Simulation summary

crystal; space group; case; functional; remark; result
lanthanum palladium silicide LaPdSi2; Cmcm, No. 63; +2.25% (001) biaxial strain; HISS+SOC; doubtful: the k-mesh, or the interpolation on it, may be too coarse; density of electronic states g(E) within roughly 0.2 eV on either side of the Fermi level 0.320 states/eV per atom
samarium nickel ruthenium germanide SmNiRuGe2; I-4m2, No. 119; -; GGA-PBEsol; -; "density of electronic states g(E) within roughly 0.2 eV on either side of the Fermi level 2.022 states/eV per atom; spin polarization P close to the Fermi level 78.44 %; Hill-averaged shear modulus GH 66.09 GPa; modulus of elasticity (Hill average) 166.7 GPa; elastic stiffness constant C11 191.5 GPa; elastic stiffness constant C12 88.34 GPa"
RbIrSbO6; P312, No. 149; -; GGA-PBEsol; -; "density of electronic states g(E) within roughly 0.2 eV on either side of the Fermi level 0.653 states/eV per atom; spin polarization P close to the Fermi level 35.95 %; maximum site-projected spin moment 0.760 μ_B"
nickel silver tin antimonide Ni3AgSn2Sb; Cm, No. 8; +3% equibiaxial strain in (100), other strain components zero; optB86b-vdW; -; density of electronic states g(E) within roughly 0.2 eV on either side of the Fermi level 0.494 states/eV per atom